With HISS, we obtain for lithium incorporated on the zinc sublattice in B4 zinc oxide (overall spin moment 1 μB when the defect charge is 0, 0 μB when it is -1) (remark: this level is far from its measurements; such values missed their lab check) an effective phonon energy (charge 0, along the 0/-1 configuration coordinate) of 26 meV, a relaxation energy (charge -1, from the geometry of charge 0) of 1.33 eV, a Huang Rhys factor (charge -1, from the geometry of charge 0) of 36, an effective phonon energy (charge -1, along the 0/-1 configuration coordinate) of 34 meV and an emission width at 0 K (electron capture at charge 0) of 0.50 eV.
Calculations on the (5 4 -1) facet of cubic molybdenum [Im-3m, #229] (unreconstructed (110) vicinal) with RPBE on rescaled PBEsol geometries (remark: not checked against measurements) yield a work function of 4.2 eV.